Q: What does r²SCAN give for I_Se (site 2 of 3) in SeTeZn2 (space group P3m1) (1/9 substitution)?
A: The theoretical maximum gap around the Fermi energy is 0.835 eV and the theoretical E_LUMO − E_HOMO is 0.000 eV.
In experiments on undoped ZnSe0.5Te0.5 (alloy, F-43m), the band gap is 2.12 eV.

Task: estimate the r²SCAN result for a neutral Pb vacancy in PbF2 (space group R-3m) (under -3% of biaxial strain in the (111) plane, 24-atom cell, Pb-rich) (remark: doubtful: it includes the strain energy of another functional's geometry).
Answer: defect formation energy 5.28 eV

Q: What does PBE give for the (100) surface of NbNO (space group I41md) (7.8 Å film) (remark: doubtful: it includes the strain energy of another functional's geometry)?
A: The E_surf is 0.66 J/m^2.

Q: What does LDA give for As_Se (site 1 of 3) in HfSSe3Zr (space group P3m1) (1/12 substitution) (remark: doubtful)?
A: The total spin magnetic moment of the cell is 0.278 μ_B and the largest on-site spin moment is 0.087 μ_B.

Task: estimate the LDA result for the (110) surface of intermetallic AgCdIn (space group Fmmm) (t_film = 9.3 Å).
Answer: E_surf 0.82 J/m^2

Task: estimate the PBEsol result for v_S (q = 0) (next to 2 V and 1 W) in a sheet of WVS4 (tungsten vanadium sulfide) (36-atom supercell).
Answer: work function 5.65 eV

Task: estimate the AM05 result for Co3Ge2SiTi3 (space group P-6).
Answer: mean density of states in a window of roughly ±0.4 eV centred on E_F 0.752 states/eV per atom

Task: estimate the PBE result for the (11-20) surface of CNNaO (space group R3m) (t_film = 8.6 Å) (remark: doubtful: it includes the strain energy of another functional's geometry).
Answer: E_surf 0.27 J/m^2

Task: estimate the PBEsol result for the (11-20) surface of AsBiGaIn (space group R3m) (t_film = 8.8 Å).
Answer: VBM depth below vacuum 4.44 eV

Q: What does PBEsol give for AsGaInSb (space group P3m1)?
A: The mean density of states in a window of roughly ±0.2 eV centred on E_F is 0.119 states/eV per atom.

Task: estimate the LDA result for the (100) surface of GeSc2Te4 (space group I-4m2) (8.7 Å film).
Answer: E_surf 0.42 J/m^2

Q: What does optB86b-vdW give for Ir2PtPd2Ni3Si4 (space group Pm)?
A: The mean density of states in a window of roughly ±0.4 eV centred on E_F is 0.346 states/eV per atom.